VASP (PBE, rigid bands) run on Cl|Si3|H at −1.5% strain with 20×10¹² holes per cm² finished: ΔE_g (Stark) = 19 meV
PBEsol run on Ir–GaAs(110) interface finished: ideal work of separation = 4.99 J m-2, slope parameter S = 0.10
r²SCAN+rVV10 run on PbTe3 (001) [I4/mcm] finished: E_vac − E_F = 5.57 eV
RPBE run on TbIr2Si2 [I4/mmm], (001) surface finished: RPBE adsorption energy of N = -1.13 eV, RPBE adsorption energy of O = -1.65 eV, RPBE adsorption energy of N relative to that of O = 0.51 eV
HSE06 run on Cu3I2Cl [Cc] finished: calculated lowest direct bandgap = 2.56 eV
r2SCAN run on ZrVP [Pnma], (012) surface finished: E_vac − E_F = 3.50 eV
r2SCAN run on ScFe4Al8 [I4/mmm] finished: crystallographic density D_x = 4.37 g/cm3, formation energy ΔE_cp relative to the most competing phases = -32 meV atom⁻¹, cohesive energy E_c = 4.33 eV atom⁻¹, total DOS at the Fermi energy = 0.45 per eV per atom
HSE06 run on ZnSbO2Br [P4mm] finished: calculated lowest direct bandgap = 3.53 eV